1. tetragonal Ba2Cu3Ge4Zn (P-4m2, no. 115): r2SCAN imaginary dielectric function ε2 (interband only) at 3 eV 12, imaginary dielectric function ε2 (interband only) at 5 eV 7.3
2. monoclinic GdLi4O6Os (C2, no. 5): r2SCAN shifted to the HSE06 gap direct optical absorption onset E_onset at 1 μm⁻¹ 2.92 eV, theoretical energy difference ΔE (absorption onset minus band gap) 0.10 eV, direct optical absorption onset E_onset at 10 μm⁻¹ 4.33 eV, 589 nm absorption coefficient due to k-conserving transitions 0.00 per μm, photovoltaic efficiency limit of a 0.5 μm film from direct optical transitions 3.9 %
3. TeS (P1): r2SCAN+rVV10 stiffness coefficient c45 1.2 GPa, stiffness coefficient c46 1.6 GPa, stiffness coefficient c56 10.6 GPa
4. LaRhZnGe2 (I-4m2): r2SCAN volume per atom 19.0 Å³/atom
5. triclinic Ag2BaZn2 (P-1, no. 2): r2SCAN plasma frequency 3.66 eV, root-mean-square Fermi velocity 5.05 ×10⁵ m/s, ρ0λ product 20.4 ×10⁻¹⁶ Ω m², ωp,min 3.23 eV, plasma frequency along the direction where it is highest 4.09 eV, resistivity × MFP along the best axis 17.2 ×10⁻¹⁶ Ω m²
6. YCoNiSi2 (I-4m2): r2SCAN (remark: metallic, and in good metals electrons carry most of the heat) B/G 1.51, longitudinal elastic wave velocity (vl) 6.77 km s⁻¹, transverse acoustic velocity 4.01 km s⁻¹, average speed of sound 4.44 km s⁻¹, Debye temperature θD 539 K, minimum lattice thermal conductivity κ_min 1.4 W m-1 K-1
7. monoclinic Au2Ba3Sn4 (C2/m, no. 12): r2SCAN average Bader volume per Ba atom 29.8 Å3, average Bader volume per Au atom 34.1 Å3, average Bader volume per Sn atom 35.7 Å3
8. SrZn4Si2 (Cmmm): r2SCAN E_form -0.20 eV/atom